According to Boltzmann equation in r2SCAN, Mg₇SiN₆ (space group Ibam, orthorhombic) has a proportion of κL due to wave-like phonon tunnelling at room temperature (Boltzmann equation, r2SCAN) of 10.67 %, a r2SCAN Boltzmann-transport lattice thermal conductivity anisotropy (highest/lowest direction) at room temperature of 1.22, a κ_lat along the lowest-conductivity axis (T = 300 K, r²SCAN) of 7.30 W/(m·K), a r2SCAN BTE mode-averaged phonon linewidth normalized by frequency at room temperature of 1.89 % and a BTE-calculated mean phonon thermal conductivity κph at room temperature using the r²SCAN functional of 8.35 W/(m·K). According to Boltzmann equation in r2SCAN, perovskite gadolinium scandium oxide has a proportion of κL due to wave-like phonon tunnelling at room temperature (Boltzmann equation, r2SCAN) of 10.83 % and a mean phonon Γ/ω (r2SCAN, 300 K) of 2.9 %. According to Boltzmann equation in r2SCAN+rVV10, ordered MgSe₀.₇₅S₀.₂₅ (space group R3m, rhombohedral) has a proportion of κL due to wave-like phonon tunnelling at room temperature (Boltzmann equation, r2SCAN) of 1.03 %, a r2SCAN Boltzmann-transport lattice thermal conductivity anisotropy (highest/lowest direction) at room temperature of 1.49, a κ_lat along the lowest-conductivity axis (T = 300 K, BTE, r²SCAN) of 12.16 W/(m·K), a r2SCAN BTE mode-averaged phonon linewidth normalized by frequency at room temperature of 0.75 %, a BTE-calculated mean phonon thermal conductivity κph at room temperature using the r²SCAN functional of 16.16 W/(m·K) and an orientationally averaged lattice contribution to the thermal conductivity for a crystallite size of 20 nm at room temperature (vdW-corrected r2SCAN) of 4.21 W/(m·K). According to Boltzmann equation in r2SCAN, Li₈GeO₆ (space group P6₃cm, hexagonal) has a proportion of κL due to wave-like phonon tunnelling at room temperature (Boltzmann equation, r2SCAN) of 11.00 %, a r2SCAN Boltzmann-transport lattice thermal conductivity anisotropy (highest/lowest direction) at room temperature of 1.06, a κ_lat along the lowest-conductivity axis (T = 300 K, BTE, r²SCAN) of 7.23 W/(m·K), a r2SCAN BTE mode-averaged phonon linewidth normalized by frequency at room temperature of 2.30 % and an avg. lattice thermal conductivity (LTC) at room temperature with the r2SCAN meta-GGA of 7.5 W/(m·K). At the Boltzmann equation in r2SCAN level, Cu₂Al₂TeS₃ (space group C2, monoclinic) shows a proportion of κL due to wave-like phonon tunnelling at room temperature (Boltzmann equation, r2SCAN) of 2.06 %, a r2SCAN Boltzmann-transport lattice thermal conductivity anisotropy (highest/lowest direction) at room temperature of 1.27, a κ_lat along the lowest-conductivity axis (T = 300 K, BTE, r²SCAN) of 5.01 W/(m·K), a r2SCAN BTE mode-averaged phonon linewidth normalized by frequency at room temperature of 3.20 % and an avg. lattice thermal conductivity (LTC) at room temperature with the r2SCAN meta-GGA of 5.75 W/(m·K). At the Boltzmann equation in r2SCAN+rVV10 level, BaCaMgAs₂ (space group Cmc2₁, orthorhombic) shows a proportion of κL due to wave-like phonon tunnelling at room temperature (Boltzmann equation, r2SCAN) of 3.81 %, a r2SCAN Boltzmann-transport lattice thermal conductivity anisotropy (highest/lowest direction) at room temperature of 1.59, a κ_lat along the lowest-conductivity axis (T = 300 K, BTE, r²SCAN) of 1.86 W/(m·K), a r2SCAN BTE mode-averaged phonon linewidth normalized by frequency at room temperature of 1.48 % and an average lattice thermal conductivity at room temperature (r2SCAN+rVV10) of 2.3 W/(m·K). According to Boltzmann equation in r2SCAN, ordered Mg₀.₇₅Zn₀.₂₅S (space group P4̄3m, cubic) has a proportion of κL due to wave-like phonon tunnelling at room temperature (Boltzmann equation, r2SCAN) of 1.53 %, a r2SCAN Boltzmann-transport lattice thermal conductivity anisotropy (highest/lowest direction) at room temperature of 1.00, a κ_lat along the lowest-conductivity axis (T = 300 K, BTE, r²SCAN) of 17.73 W/(m·K), a r2SCAN BTE mode-averaged phonon linewidth normalized by frequency at room temperature of 0.77 % and an avg. lattice thermal conductivity (LTC) at room temperature with the r2SCAN meta-GGA of 17.73 W/(m·K). At the Boltzmann equation in r2SCAN level, CuHg2AlTe4 (space group Pmn21) shows a proportion of κL due to wave-like phonon tunnelling at room temperature (Boltzmann equation, r2SCAN) of 7.04 %, a r2SCAN BTE mode-averaged phonon linewidth normalized by frequency at room temperature of 4.31 %, a BTE-calculated mean phonon thermal conductivity κph at room temperature using the r²SCAN functional of 1.15 W/(m·K) and an average lattice thermal conductivity at room temperature for a grain size of 20 nm (r2SCAN) of 0.458 W/(m·K). According to Boltzmann equation in r2SCAN, Ca2YbO3 (space group P-3m1) has a proportion of κL due to wave-like phonon tunnelling at room temperature (Boltzmann equation, r2SCAN) of 1.92 % and a mean phonon Γ/ω (r2SCAN, 300 K) of 1.5 %. At the Boltzmann equation in r2SCAN level, YMoN2 (space group Pnma) shows a proportion of κL due to wave-like phonon tunnelling at room temperature (Boltzmann equation, r2SCAN) of 0.94 % and a r2SCAN BTE mode-averaged phonon linewidth normalized by frequency at room temperature of 0.53 %. At the Boltzmann equation in r2SCAN level, RaSi₆N₈ (space group Imm2, orthorhombic) shows a proportion of κL due to wave-like phonon tunnelling at room temperature (Boltzmann equation, r2SCAN) of 1.16 %, a r2SCAN BTE mode-averaged phonon linewidth normalized by frequency at room temperature of 0.42 % and an avg. lattice thermal conductivity (LTC) at room temperature with the r2SCAN meta-GGA of 26.3 W/(m·K). At the Boltzmann equation in r2SCAN level, CaFeOSe (space group Pnma, orthorhombic) shows a proportion of κL due to wave-like phonon tunnelling at room temperature (Boltzmann equation, r2SCAN) of 3.66 % and a r2SCAN BTE mode-averaged phonon linewidth normalized by frequency at room temperature of 1.69 %.